Calculated properties

At the ωB97M(2)//PBE0-D3(BJ) level, the gas-phase reaction SiCl3OCH(CH3)2 → SiCl3OCHCH3 + CH3 (remark: not checked against measurements) shows a heat of reaction, ΔH, at 298 K of 380.4 kJ mol⁻¹.
At the rev-vdW-DF2 level, the SiSiSi ring adsorbed on Ir(111) (remark: an adsorbate's atoms are at most weakly bonded to each other) shows a net atoms-in-molecules (AIM) charge of the adsorbate of 2.46 e, a work-function difference between the surface with and without the adsorbate, one adsorbate per 1.03 nm² of -0.37 eV and a highest-frequency harmonic mode of the adsorbate of 319 cm^-1.
According to HSE06-D3(BJ) on r2SCAN+rVV10 geometries, a parallel bilayer of PtSe2 on HfSe2 in AbC CaB stacking (stacking sequence read from the bottom up, capital letters denote anions, lattice-matched by strain) (remark: not checked against measurements) has an electrostatic potential jump from the vacuum below to the vacuum above of 49.8 mV.
According to RPBE, Mo self-diffusion along the Σ9 (221)[1-10] symmetric tilt grain boundary in bcc Mo (remark: the same calculation in r2SCAN missed its lab check) has a [1-10] diffusion activation energy, migration plus any defect formation of 0.49 eV, a [11-4] diffusion activation energy, migration plus any defect formation of 1.96 eV and an activation energy difference relative to bulk diffusion, along the easiest direction of -3.46 eV.
According to PBE0-D3(BJ)//ωB97X-D3(BJ), the gas-phase protolysis Cu(acac)2 + HCOOH → Cu(HCOO)(acac) + Hacac (Hacac: acetylacetone (enol), acac: acetylacetonate) (remark: the same calculation in ωB97M-V missed its lab check on activation energies; the saddle lies below the separated products) has an enthalpy barrier at 298 K with respect to the free reactants on the doublet potential energy surface of -2.7 kJ mol⁻¹.
At the r2SCAN+rVV10 level, layered hexagonal AlN (layers constrained to be planar) co-doped with 8.33% Hf on the cation sublattice and 8.33% C on the anion sublattice (fully relaxed Al<sub>44</sub>Hf<sub>4</sub>C<sub>4</sub>N<sub>44</sub> supercell, one special quasi-random structure) shows an effective coordination number of Al of 4.5, an average first-shell bond length of Al of 1.958 Å, an effective coordination number of Hf of 4.8, an average first-shell bond length of Hf of 2.099 Å, an effective coordination number of N of 4.5 and an average first-shell bond length of N of 1.964 Å.
At the rev-vdW-DF2 level, CH2CNHCH2 adsorbed on Co/Si-terminated CoSi(100) shows a shortest adsorbate-to-substrate C–Si bond distance of 1.95 Å, a shortest adsorbate-to-substrate C–Co bond distance of 1.87 Å, a maximum C–H bond distance in the adsorbate of 1.11 Å, a d(C–C) in the adsorbate of 1.49 Å, a maximum C–N bond distance in the adsorbate of 1.46 Å and a N-H bond length of the adsorbed species of 1.02 Å.
At the r2SCAN molecular dynamics level, the recoil ejection of F from the surface of fluorinated monoclinic ZrO2(001), with 7.5 bridging F per nm² (F recoil perpendicular to and away from the surface, outermost site, 2 F–Zr surface bonds, cell area 1.07 nm², 0 K) (remark: not checked against measurements; the fragment may still share charge with the slab where its flight was stopped; from the kinematics of one elastic head-on hit from behind, so not a sputtering threshold) shows a minimum He ion energy needed to transfer the threshold recoil energy of 14.0 eV, a minimum Ne ion energy needed to transfer the threshold recoil energy of 8.03 eV, a minimum Ar ion energy needed to transfer the threshold recoil energy of 9.19 eV, a minimum Kr ion energy needed to transfer the threshold recoil energy of 13.3 eV, a minimum Xe ion energy needed to transfer the threshold recoil energy of 18.2 eV and an electron beam energy at the knock-on threshold of 65.3 keV.